First-principles data

Within optB88-vdW, Sc₃Ru₂PdIn₃ (P-62m) is found to have a DOS within ~0.2 eV of E_F of 0.803 states/eV per atom.

The (110) surface of Pd3Te2 (Cmcm) (7.4 Å film) was studied in DFT-r2SCAN, where its electron work function equals 4.72 eV.

The (010) facet of LiC₂HO₂ (P-1) (9.4 Å film) was studied in HSE12, where its conduction band minimum below the vacuum level equals 2.50 eV.

Pb substituting for Ga (site 1 of 4) in InGa4BP6 (P1) (1 in 8) was studied in HLE17, where its calculated largest E_g near the Fermi energy equals 0.220 eV and its calculated HOMO-LUMO gap equals 0.000 eV.

Within DFT-r2SCAN, the (100) facet of LaO₂ (P-1) (8.8 Å film) is found to have an average nearest-neighbor distance ⟨d_NN⟩ of 2.060 Å, a film thickness t from the outermost nuclear positions of 9.110 Å and a minimum atomic pair distance r_min of 1.415 Å.

The (001) facet of Gd2S3-type yttrium oxide (Pnma) (19.2 Å film) was studied in r2SCAN+rVV10, where its surface energy γ equals 2.28 J/m^2. Measurements on Y2O3 (cubic, Ia-3) find a mean surface energy of 1.66 J/m² (surface enthalpy).

Within SevenNet-l3i5 (machine-learned potential), La₄In₃ (R-3) is found to have a formation energy per atom of -0.45 eV per atom.

Nitrogen incorporated on the tellurium sublattice (N_Te) in Nb₅Te₄ (I4/m) (1 in 12) was studied in DFT-r2SCAN, where its unit-cell parameter c equals 3.816 Å, its average of the 6 shortest interatomic distances from the doping site equals 2.436 Å and its change in cell volume per atom equals 2.652 %.

A sheet of WVS₄ (Cm) (1 layer) was studied in r2SCAN+D3(BJ), where its cleavage energy equals 0.50 J/m^2.

Within DFT-r2SCAN, magnesium incorporated on the silver sublattice (Mg_Ag) in BaScAgS₂Se (Cmcm) (1 in 6) is found to have a lattice constant a of 4.052 Å, a unit-cell parameter b of 13.93 Å, a unit-cell parameter c of 10.26 Å, an average of the 4 shortest interatomic distances from the doping site of 2.415 Å and a change in cell volume per atom of 0.363 %.

Within PET-OMAD-S (machine-learned potential), Sc₅AlN₆ (Cmmm) is found to have an average volume per atom of 10.7 Å3/atom.

O substituting for N (site 2 of 2) in Hf8CN4 (R-3m) (1 in 8) was studied in DFT-HSE06, where its DOS within ~0.4 eV of E_F equals 0.356 states/eV per atom.

A sheet of Mn₂NiO₈ (P-3) (1 layer) was studied in r2SCAN+rVV10, where its maximum site-projected spin moment equals 1.491 Bohr magnetons.

Within DFT-HSE06, the (10-10) surface of ScIrSn (P-62m) (6.5 Å film) is found to have a calculated bandgap of 0.00 eV.

Within DFT (LDA), RuIr₂NiAl₄ (P4mm) is found to have a DOS within ~0.4 eV of E_F of 0.275 states/eV per atom.

Within r2SCAN+D3(BJ), a sheet of Te₂Se (R3m) (1 layer) (remark: doubtful) is found to have a conduction band minimum below the vacuum level of 4.92 eV.